Calculated properties

r²SCAN on HSE06 geometries run on monoclinic ZrO2 in P21/c, Hf on Zr's site next to Ti on Zr's site, charge -2, spin 1, about C1 symmetry, nucleus: O with 2 Zr at 1.98 to 2.06 Å and 1 Ti at 2.15 Å, 2.15 Å from the atom with the most spin (remark: in a test radical the isotropic part was over 25% off the all-electron value) finished: a_iso(¹⁷O) = 1.01 MHz, anisotropic part b of the ¹⁷O hyperfine interaction (A∥ = a_iso + 2b) = 0.33 MHz
r²SCAN ΔSCF run on non-crystalline In–Ga–Zn oxide with [In]:[Ga]:[Zn] = 2:1:3, metal with a share of the trapped electrons at an O vacancy holding one H (charge -1; with two electrons trapped on metals) (remark: not checked against measurements; a learned potential made the glass; without the cell's charged background, about 0.2 eV higher per unit of positive charge; most sites may ionize in a larger cell; some sites aren't minima in HSE06; some sites include a lasting rearrangement of the glass; most sites are probably less stable than at charge +1) finished: ΔE_B(In 3d) relative to the In average in the defect-free film (mean of 27 sites where the atom is In) = -0.40 eV, lowest In 3d chemical shift from the mean indium binding energy in the defect-free film (27 sites where the atom is indium) = -1.12 eV, In 3d chemical shift with respect to the average In 3d binding energy in the defect-free film, highest of 27 sites where that atom is indium = 0.09 eV, mean In 3d core-level binding-energy shift over the 4 sites bonded to 3 O (relative to the In mean in the defect-free film) = -0.33 eV, mean In 3d core-level binding-energy shift over the 16 sites bonded to 4 O (relative to the In mean in the defect-free film) = -0.39 eV, mean In 3d core-level binding-energy shift over the 4 sites bonded to 5 O (relative to the In mean in the defect-free film) = -0.64 eV
r²SCAN+rVV10 + harmonic transition-state theory on rescaled rev-vdW-DF2 geometries and vibrations run on outward diffusion of C at the Al-terminated γ-TiAl(110) surface, indices of the four-atom cell, 1.5 C atoms/nm², from its most stable site 2.15 to 5 Å deep to that up to 2.15 Å deep (remark: not checked against measurements; the slab may have a lower magnetic state; a whole plane shifted sideways, so it may depend on the slab's size) finished: log₁₀ k (T = 200 °C, k in s⁻¹) = -13.1, log₁₀ k (T = 300 °C, k in s⁻¹) = -8.5, log₁₀ k (T = 400 °C, k in s⁻¹) = -5.3
B3LYP-D4/C-PCM run on intermediate formed in water when OH⁻ cleaves the Si-N bond of Si(OH)₃-NH₂ (cluster model of Si3N4), 6 further explicit waters, etchant at 1 mol/L, associative path; at this point: adduct finished: Si–N(leaving group) distance = 2.053 Å
RPBE//rev-vdW-DF2 run on bond scission in SiCl₃* yielding SiCl₂* + Cl* on Si-terminated HfSi(210) (axes chosen so that b < c < a) (remark: not checked against measurements) finished: reaction energy with each species adsorbed separately = -0.27 eV
r²SCAN with semicore states run on non-crystalline In–Ga–Zn oxide with [In]:[Ga]:[Zn] = 2:3:1, O atom (bonded to 1 In and 1 Ga at 1.79 to 2.01 Å), no defects, quench #6 (remark: such values missed their lab check; a learned potential made the glass) finished: C_Q(¹⁷O) = -6.38 MHz
rev-vdW-DF2 run on bare tetragonal SrTiO3(001), SrO-ended, ordered monolayer of the thiol C6H6S (R-SH → RS* + H*, R = phenyl, H* on a surface anion), 3.3 molecules/nm², 1 per cell (remark: not checked against measurements) finished: energy of reaction per attached molecule starting from the unfunctionalised substrate and the gas (negative if downhill) = -1.70 eV, energy change per unit area on reaction of the gas with the uncoated surface (negative if energy is released) = -5.6 eV/nm²
rev-vdW-DF2 run on bare W(110) surface, ordered monolayer of the thiol C6HF5S (R-SH → RS* + ½ H2, R = pentafluorophenyl) (remark: this kind of calculation missed its lab check; at one density or more, a packing with broken molecules is lower, so the layer may not last) finished: most favourable monolayer density in terms of energy per molecule (of 2.83, 3.54 and 4.04) = 2.83 molecules/nm²
PBEsol on HSE06 geometries run on 4H-SiC in P63mc, Mg on Si's site next to Si on C's site, 4H polytype, charge +3, spin 1/2, on the quasi-cubic site of C and the quasi-cubic site of Si, about Cs symmetry, nucleus: Si with 4 C at 1.88 to 1.93 Å, 2.93 Å from the atom with the most spin (remark: the isotropic part lacks core polarization) finished: isotropic part of the ²⁹Si hyperfine tensor = -21.3 MHz, silicon-29 dipolar hyperfine coupling constant (A∥ − A_iso)/2 = -1.60 MHz
PBEsol on HSE06 geometries run on amorphous Al2O3 on β-Ga2O3(-201), O vacancy with added H (charge +1; 0.9 Å into the amorphous Al2O3 from the interface; nearest its centre are H at 0.0 Å, Al at 1.7 Å and Al at 1.8 Å) in a stack (remark: atoms' shifts narrowly missed their lab check; one small model of the interface; the glass has partly ordered) finished: initial-state ΔBE(O 1s) due to the defect (avg. of 2 atoms, higher ΔBE of 2 site types 2.7 Å from defect center) = 0.52 eV, defect-induced initial-state O 1s core-level shift for one atom 2.8 Å from the defect center = 0.48 eV, defect-induced initial-state Al 2p core-level shift for one atom 2.9 Å from the defect center = 0.45 eV, defect-induced O 1s core-level binding energy shift (initial-state approximation, single atom at 3.0 Å from the defect centre, lower-valued of 2 groups there) = 0.41 eV, defect-induced O 1s XPS binding energy shift in the initial-state approximation for the one atom of the higher-valued of 2 types located 3.0 Å from the center of the defect = 0.47 eV, defect-induced initial-state O 1s core-level shift for one atom 3.1 Å from the defect center = 0.43 eV
optB88-vdW//rev-vdW-DF2 run on Mo(N(CH₃)₂)4* → Mo(CH₃NCH₂)(N(CH₃)₂)3* + H* on Al-precovered Mo(321) (5.4 Al/nm²), supercell area of 1.67 nm² (remark: the same calculation in rev-vdW-DF2 missed its lab check on clean surfaces' barriers) finished: intrinsic activation energy of the surface step, from the adsorbed reactant = 0.27 eV, apparent activation barrier, referenced to the gas-phase reactant = -2.48 eV
LAK ΔSCF on r²SCAN geometries run on non-crystalline In–Ga–Zn oxide with [In]:[Ga]:[Zn] = 10:1:1, O atom (neighbours In at 2.06 Å (which has 5 O), In at 2.10 Å (5 O), In at 2.17 Å (5 O); 2.54 Å from the defect) at an O vacancy (charge 0; the missing O was bonded to 3 In and 1 Ga; nearest metals Ga at 1.5 Å, In at 2.2 Å, In at 2.2 Å, In at 2.8 Å and In at 3.6 Å) (remark: not checked against measurements; a learned potential made the glass; the structure isn't a minimum in HSE06; includes a lasting rearrangement of the glass) finished: O 1s chemical shift in binding energy, referenced to the average of all O sites in the defect-free film = -0.07 eV
HSE06 + transition-state theory with a kT/h prefactor run on regular Si-O bond near the interface of SiO2 on relaxed Si0.25Ge0.75(001), 0.4 Å into the Si0.25Ge0.75 from interface 1, total charge 0, reaction: Si-O + H2 → Si-H + H-O (remark: one path at one site in one model; the products have a lower arrangement; not checked against measurements) finished: log10(k_rev/s⁻¹) with zero-point energy correction at 125 °C = 3.4, log10(k_rev/s⁻¹) with zero-point energy correction at 400 °C = 7.5
harmonic transition-state theory on rev-vdW-DF2 run on reaction Ir(MeCp)(cod)* → Ir(cyclo[C(CH2)CHCHCHCH])(cod)* + H* on Ir(211) precovered with 1.1 (MeCp) per nm², 1.82 nm² cell, cod: 1,5-cyclooctadiene (remark: this method missed its lab check on clean surfaces' barriers; an adsorbate's ring lies on the surface, and has nearly left its metal; may be too fast, as any rise to the separated fragments isn't counted) finished: decadic logarithm of the forward rate coefficient in s⁻¹ at 200 °C = 10.9, decadic logarithm of the forward rate coefficient in s⁻¹ at 300 °C = 11.2, decadic logarithm of the forward rate coefficient in s⁻¹ at 400 °C = 11.4
RPBE ΔSCF on r²SCAN+rVV10 geometries run on bare CoSi2(111), ending in a Si-Co-Si trilayer, Cl atom (bonded to Si and Co of the surface) of reacted GaCl3 (split into Cl2Ga (on Co and Si) and Cl (on Co and Si)), coverage 0.91 per nm² (remark: its lab check passed, but had no case like this; other products may be lower) finished: Cl 2p3/2 core-level binding energy relative to E_F (calibrated against one experimental peak) = 198.81 eV
r²SCAN+rVV10 run on tetragonal (P42/nmc) ZrO2 with Pr on 12.5% of the cation sites and compensating vacancies on 3.12% of the O sites, stress-free, one quasi-random Zr28Pr4O62 cell (remark: this method missed its lab check; the polar phase is strongly distorted) finished: ΔE vs. Pca2_1 = -29.3 meV per formula unit